First-principles data

* Pd$_{2}$Ag$_{3}$Au$_{2}$ [C2/m, monoclinic]: r2SCAN reflectance (450 nm) 52 %, reflectance (550 nm) 56 %, reflectance (633 nm) 61 %, reflectance (650 nm) 62 %